crystal & space group & system & theory & remark & result \\
\hline
the aqueous oxidation of the Si-Si bond of Si(SiH3)(PH2)(OH)-SiH3 (a cluster model of silicon with phosphorus) by peracetic acid & - & 3 further explicit waters, etchant at 1 mol/L, multistep oxidation & ωB97M-V/SMD//B3LYP-D4 & this method missed its lab check & gas-phase electronic term ΔE‡_gas of the Gibbs energy of activation at 25 °C 23.4 kJ/mol; implicit solvation contribution to the free energy barrier at 25 °C -0.2 kJ/mol; zero-point correction to the Gibbs free energy barrier at 25 °C 6.0 kJ/mol; thermal enthalpy term ΔH‡_therm of the Gibbs energy of activation at 25 °C -2.8 kJ/mol; −TΔS contribution to ΔG‡ at 25 °C 62.1 kJ/mol \\
antipolar orthorhombic (Pbca) HfO2 with La on 6.25% of the cation sites and Nb on 6.25% of the cation sites & - & stress-free, one quasi-random Hf28La2Nb2O64 cell & PBEsol & not checked against measurements & short lattice constant of the pseudocubic cell 5.030 Å; intermediate pseudocubic lattice constant 5.080 Å; longest edge of the pseudocubic cell 5.236 Å \\
pristine Mo(110) & - & reaction Ru(tmm)(CO)3 → Ru(tmm)(CO)3* (between the inhibitors; Ru(tmm)(CO)3 = tricarbonyl(trimethylenemethane)ruthenium) at a full inhibitor layer of bis(dimethylamino)dimethylsilane (bound by SiMe2(NMe2)2 → SiC6H17N2* + ½ H2; 2.0 per nm²), 1.54 nm² supercell, gas pressure 10 Pa & transition-state theory on optB88-vdW//r2SCAN+rVV10 & not checked against measurements; from a constrained structure, not a true saddle; the inhibitors move aside, over an unknown barrier; the top may be a constrained point on the way into the layer; with estimated vibrations & log10[k(250 °C)/s⁻¹] for the adsorbed precursor state reacting 11.7 \\
amorphous In-Ga-Zn-O (In:Ga:Zn = 2:3:1) & - & Zn atom (neighbours O at 1.93, 1.93, 2.03 and 2.10 Å; nearest metal Ga at 2.74 Å; 2.23 Å from the defect) at an O vacancy (charge +1; the missing O was bonded to 2 In, 1 Ga and 1 Zn; nearest metals In at 1.9 Å, Zn at 2.2 Å, In at 2.4 Å, Ga at 2.6 Å and Ga at 3.7 Å) & HSE06 on r2SCAN geometries & not checked against measurements; a learned potential made the glass; it may ionize in a larger cell; the isotropic part lacks core polarization; this form is never the stable one in HSE06 & ⁶⁷Zn isotropic hyperfine parameter A$_{iso}$ 24.9 MHz; ⁶⁷Zn hyperfine principal value (smallest in magnitude) 22.2 MHz; intermediate-magnitude principal value of the ⁶⁷Zn hyperfine tensor 24.0 MHz; largest-magnitude principal value of the ⁶⁷Zn hyperfine tensor 28.6 MHz \\
reaction Ru(dmpd)2(g) + 39 O3(g) → Ru(s) + 14 CO2(g) + 39 O2(g) + 11 H2O(g) & - & dmpd: 2,4-dimethylpentadienyl & ωB97M(2) with measured sublimation enthalpies & the same calculation in ωB97M-V missed its lab check & ΔH$_r$ at 298 K -156.45 eV \\
bare NiSi(010), in the setting Pnma, whose b is the shortest axis & - & I atom (bonded to Si, and to Si of the surface) of intact adsorbed SiH2I2, coverage 0.89 per nm² & r2SCAN+rVV10 & the thin slab distorts; the surface is metastable, as it has a lower form; partly dissociated, with a bond stretched by over 18%; at best metastable, as a reacted form is lower & I–Si bond length 2.73 Å; length of the I-Si bond to the substrate 2.70 Å; height z (z = 0 at the top heavy atom of the adsorbate-free surface) 2.4 Å \\
silicon-rich a-SiN:H ([H] = 13 at.%, cell composition Si$_{52}$N$_{56}$H$_{16}$) & - & reaction Si-Si + H2O → Si-OH + H-Si of one molecule with one Si-Si bond, at one 2.37 Å bond picked for a low product, with the attacked Si bonded to 3 N and 1 Si, and the leaving Si to 3 N and 1 Si at angles of 98°, 98° and 117° to the bond, at the transition state & r2SCAN+rVV10 & the glass is a bond-switching model & magnitude of the imaginary frequency with all other glass atoms fixed 1453 cm-1; separation between the attacked Si and the departing Si 2.73 Å; Si···O separation of the attacked centre and the guest molecule's O 1.82 Å; interatomic distance between the reacting molecule's O and the migrating H 1.30 Å; r(leaving Si···transferred H) 2.38 Å \\
initially bare Si(100), with buckled dimers (p(2×2)), then modified (added HBr: 5.1 per nm²) & - & recoil ejection of Br from the surface, kick along the outward normal to the Br atom, which has 1 Br-Si bond to the surface and is outermost, 1.18 nm² cell at 0 K, one trajectory after a recoil of 5.062 eV & r2SCAN molecular dynamics & - & maximum restoring force on the Br atom 2.38 eV/Å; upward displacement of the Br atom at maximum force 0.61 Å; angle between the flight direction and the surface normal as the Br comes clear 5 °; kinetic energy of the outgoing bromine atom transverse to the surface normal as it comes free 0.00 eV; slab KE as Br clears the surface 0.45 eV; greatest atomic displacement in the substrate at the instant the recoiling Br escapes 1.93 Å \\
C$_2$H$_2$ adsorbed at the bare (100) facet of TiN & - & intact molecule, surface coverage 0.86 nm^-2 & vdW-DF2 & - & closest bonding distance of adsorbate C to surface Ti 2.18 Å \\
clean (110) surface of RuAl & - & Cl atom (bonded to Al and 2 Ru of the surface) of reacted ClF3 (split into Cl (on Al and Ru), F (on Al and Ru) and 2 × F (on Al)), coverage 1.00 × 10¹⁴ cm⁻² & PBEsol ΔSCF on r2SCAN+rVV10 geometries & not checked against measurements; other products may be lower & ΔE$_B$(Cl 2p3/2) relative to Cl bound to 3 F in ClF$_3$(g), with the adsorbate-free work function φ added to the Fermi-referenced E$_B$ -8.89 eV \\
ZnInGaO4 & R3m & Co on Ga's site & HSE06 & this method missed its lab check & highest stable charge state 1 e; lowest stable charge state -1 e \\
gas-phase reaction cyclo[CH(SiI3)CHCHCHCH] → cyclo[CHCHCHCHCHI] + SiI2 & - & - & rev-vdW-DF2//PBE0-D3(BJ) & the same calculation in ωB97M-V missed its lab check on main-group barriers; the saddle lies below the separated products & enthalpy barrier at 298 K for one step 213.3 kJ/mol \\